Computed values

We ran DFT (r2SCAN) on intermetallic Ta2VGa2 (P4/mbm) and found that its free-carrier plasma energy without interband screening is 3.49 eV, its smallest eigenvalue of the unscreened plasma frequency tensor is 3.22 eV, its lowest bulk plasmon energy is 19.48 eV, its total solar absorptance of an opaque surface is 46 %, its luminous transmittance of a 10 nm thick film is 24 % and its bandwidth of hyperbolic dispersion is 0.00 eV. We ran r²SCAN+rVV10 on La9Sb5O5 (P4/n) and found that its small-sphere absorption in water over the 400–700 nm range is 9.5 μm²/μm³ and its small-sphere absorption in water over the 700–1350 nm range is 2.9 μm²/μm³. We ran DFT (r2SCAN) on Mg30CdZnO32 (magnesium cadmium zinc oxide) (P4/mmm) and found that its Vzz(Cd) is 1.03 ×10²¹ V/m², its ηQ(Cd) is 0.00, its Vzz(Zn) is -5.10 ×10²¹ V/m², its ηQ(Zn) is 0.00, its magnitude of CQ(Zn) is 15.0 MHz and its max. NQR freq. (Zn) is 4.51 MHz. We ran DFT (r2SCAN) on SrHfV2O8 (C2/m) and found that its bulk modulus B0 is 58 GPa. We ran DFT (r2SCAN) on intermetallic TiPtZn (P6_3/mmc) and found that its mean atomic volume is 14.8 A^3/atom. We ran DFT (r2SCAN) on intermetallic MgAg3Ga7 (P3m1) (remark: elastically unstable) and found that its D_calc is 6.97 g/cm3. When chalcopyrite BeSiN2 is calculated with DFT (r2SCAN), the effective mass of conduction electrons within the a–b plane is 0.31 m0 and the electron effective mass along c is 0.54 m0. When Mn4SiO4(TeO3)Cl2 (P2_1/m) is calculated with r²SCAN+U+rVV10, the in-plane effective electron mass m*e,∥ is 4.1 m0, the electron effective mass for density of states calculations is 5.3 m0, the electron effective density of states (Nc) at 300 K is 3e+20 per cm³, the separation between the lowest conduction band and the next one of the same spin is 0.02 eV, the hole mass is 47 m0 and the in-plane hole effective mass m*h,∥ is 35 m0.